Simulation summary

crystal; space group; system; theory; remark; result; experiment
CrMg2S8Y3; R-3m; -; r2SCAN+rVV10; -; maximum atom-resolved spin moment 2.953 μB; -
F6MnNi(11-20) surface; R-3; 7.4 Å film; DFT-r2SCAN; -; maximum atom-resolved spin moment 2.784 μB; -
F6FeLiTl2; Fm-3m; -; PBEsol+U; -; maximum atom-resolved spin moment 4.240 μB; -
HgFeC4N4S4; I-4; -; HLE17; -; maximum atom-resolved spin moment 3.570 μB; -
O4TiV(001) surface; C2/m; 18.5 Å film; MVS; -; maximum atom-resolved spin moment 0.969 μB; -
Rb2Se5V(001) surface; C2; 14.8 Å film; r2SCAN+rVV10; not the ground state; maximum atom-resolved spin moment 0.072 μB; -
Br2Co; P-3m1; -; mTASK; -; maximum atom-resolved spin moment 2.732 μB; ordered moment 2.8 μB (hexagonal, for Co, neutron diffraction)
O7Si2V2; Fd-3m; -; DFT-PBEsol; -; maximum atom-resolved spin moment 1.653 μB; -
2H-CSi; -; W at the Si position, 1 in 36; DFT-r2SCAN; doubtful; maximum atom-resolved spin moment 0.898 μB; -
NiPtO3; R-3; F substituting for O, 1 in 24; r2SCAN0; not the ground state; maximum atom-resolved spin moment 1.768 μB; -
ClEu2H3; P-3m1; -; PBEsol+SOC; doubtful; "maximum atom-resolved spin moment 6.581 μB; largest single-atom μ_orb (magnitude) 0.121 μB"; -
OSeU; P4/nmm; -; rMS-RPBEl; -; maximum atom-resolved spin moment 2.041 μB; ordered moment 2.2 μB (for U, 4.2 K)